Q: What does r2SCAN give for rhombohedral Er2Ni2I (space group R-3m) (remark: 4f moments left out)?
A: The magnetic moment is 0.00 Bohr magnetons per atom.

Task: estimate the r²SCAN+rVV10 result for orthorhombic TlZnAsS3 (space group Cmce).
Answer: magnetic moment 0.00 Bohr magnetons per atom